| Crystal | Space group | Method | Remark | Mixing energy relative to MgSn₃O₄ and MgGe₃O₄ in the P21/m structure [meV per atom] |
|---|---|---|---|---|
| Mg₂Sn₅GeO₈ | Pm | WC | doubtful: the cell and its end members may not have kept one structure | 4.152 |
| Mg2SnGe5O8 | Pm | GGA-PBEsol | doubtful: the cell and its end members may not have kept one structure | -0.134 |